Calculated properties

Compound; Space group; Case; Method; Remark; Result; experiment
Mg2PtO4; Imma; Ag substituting for Mg (4-fold site), 1 in 8; DFT (LDA); -; "a 5.919 Å; unit-cell parameter b 6.113 Å; unit-cell parameter c 8.538 Å; average bond length at the dopant site (4 nearest neighbors) 2.127 Å; relative variation of the volume per atom 2.513 %"; -
In2Ga3As5(11-20); R3m, No. 160; 4.1 Å slab; DFT (PBE); doubtful: it includes the strain energy of another functional's geometry; specific surface energy 0.36 J/m^2; -
CoCuSi2(010); Pmc2_1, No. 26; 5.6 Å slab; DFT (r2SCAN); doubtful: it includes the strain energy of another functional's geometry; specific surface energy 1.80 J/m^2; -
PdNiGe2; Pmc21; (010) surface, 11.9 Å film; DFT (r2SCAN); doubtful: it includes the strain energy of another functional's geometry; specific surface energy 1.56 J/m^2; -
Li3Cl2I(100); I4/mmm, No. 139; 7.8 Å slab; DFT (PBEsol); -; "mean nearest-neighbor separation 2.488 Å; slab thickness between the outermost nuclei 6.938 Å; minimum nearest-neighbour distance 2.364 Å"; -
Mg3Zn2O5(100); C2/m, No. 12; 4.3 Å slab; DFT (PBE); doubtful: it includes the strain energy of another functional's geometry; specific surface energy 2.51 J/m^2; -
ZrGeSi; C2/c, No. 15; -; PET-OMat-S (machine-learned potential); -; formation energy per atom -0.55 eV per atom; -
PtCoOSe; R3m, No. 160; -; MACE-MPA-0 (machine-learned potential); "doubtful: it relaxed to a cell whose proportions differ from the given one's by over 8%; without LO-TO splitting"; top zone-centre optical mode 398 cm⁻¹; -
MgAg; R-3m, No. 166; -; DFT (PBE); doubtful: it includes the strain energy of another functional's geometry; formation energy per atom -0.09 eV per atom; MgAg (Pm-3m): formation enthalpy = -37 kJ/mol
beta-Mg3As2; P-3m1; Si substituting for As, 1 in 12; PBEsol+D3(BJ); -; "calculated largest energy gap near the Fermi level 0.626 eV; calculated ε(lowest unoccupied) − ε(highest occupied) 0.000 eV"; undoped Mg3As2 (cubic, Ia-3): band gap = 2.6 eV
CaBe2As2; P-3m1; (11-20) surface, 5.8 Å film; DFT (PBEsol); -; specific surface energy 0.82 J/m^2; -
hexagonal MoP(11-20); -; 9.6 Å slab; DFT (r2SCAN); -; electronic density of states near the Fermi level (within about 0.2 eV) 0.825 states/eV per atom; -
CoPtSi2; Pmn21; (100) surface, 6.8 Å film; DFT (r2SCAN); -; electronic density of states near the Fermi level (within about 0.2 eV) 0.496 states/eV per atom; -
Th2Cu; -; (101) slab, roughly 9 Å in thickness, outermost Cu sites occupied by Ag; DFT (r2SCAN); -; calculated Eg 0.00 eV; -
Al4Se3S; P3m1, No. 156; biaxially strained by +3% in the (0001) plane; B3LYP; -; "calculated largest energy gap near the Fermi level 2.377 eV; calculated ε(lowest unoccupied) − ε(highest occupied) 2.377 eV"; -
SiO2; -; (001) slab, thickness: approx. 8 Å; DFT (PBEsol); -; electron affinity 4.49 eV; -
SnSi2GeO8; C2, No. 5; -; DFT (r2SCAN); -; bulk modulus B 16 GPa; -
MnZnTe2; Pnnm, No. 58; -; DFT (LDA); -; "a 5.354 Å; unit-cell parameter b 7.254 Å; unit-cell parameter c 4.161 Å; density 7.717 g/cm^3; mean nearest-neighbor separation 2.686 Å; minimum nearest-neighbour distance 2.677 Å"; -
PdCoPt3Ni3; P-4m2, No. 115; -; DFT (LDA); -; "electronic density of states near the Fermi level (within about 0.4 eV) 1.307 states/eV per atom; DOS spin polarization near EF -42.20 %; max. atomic spin moment ms 1.955 μB"; -
RuPtGeSi; P21; -; LAK; doubtful: it includes the strain energy of another functional's geometry; formation energy per atom -0.33 eV per atom; -
In2GaSb3; Cm, No. 8; Te_Sb defect (next to 2 Ga and 2 In), 1 out of 15; DFT (r2SCAN); doubtful; ΔE_sub -0.04 eV; -
BiSbSeTe2; C2/m, No. 12; 2D form, 2-layer slab; HSE06@PBE; -; VBM depth below vacuum 4.99 eV; -
Cu3Ru; Pm-3m, No. 221; -; PET-OMat-S (machine-learned potential); -; "polycrystalline shear modulus in the Voigt-Reuss-Hill approximation 55.85 GPa; Hill Young's modulus EH 149.7 GPa; Γ-point frequency of the computational cell's topmost phonon branch 229.3 cm⁻¹; enthalpy of mixing ΔH_mix with respect to pure Fm-3m copper and Fm-3m ruthenium 260.6 meV per atom; Hill-averaged Poisson ratio 0.340"; -
CdHg2Zn2Te5; Imm2, No. 44; neutral V_Zn defect (site 1 of 2), supercell size: 30 atoms, reference: pure elements; MACE-MPA-0 (machine-learned potential); -; ΔEf 1.57 eV; -